{"formula": "(001)-oriented polar orthorhombic HfO2 (space group Pca2_1) between short-circuited (110)-oriented tungsten electrodes", "case": "8 cation planes thick, bcc W strained to fit the film, abrupt single-domain model, polarization counted from cubic fluorite, with 1 O added for each outermost cation at its top interface, polarized toward the top interface", "xc": "LDA on r²SCAN+rVV10 geometries", "remark": "not checked against measurements", "shift in the top-electrode electron injection barrier, referenced to the stoichiometric interface [eV]": -0.49}
{"formula": "(111)-oriented polar orthorhombic HfO2 (space group Pca2_1) between short-circuited (0001)-oriented ruthenium electrodes", "case": "6 cation planes thick, hcp Ru strained to fit the film, abrupt single-domain model, polarization counted from cubic fluorite, with 1/2 F added for each outermost cation at its top interface, polarized toward the top interface", "xc": "TASK on r²SCAN+rVV10 geometries", "remark": "not checked against measurements", "shift in the top-electrode electron injection barrier, referenced to the stoichiometric interface [eV]": -0.06}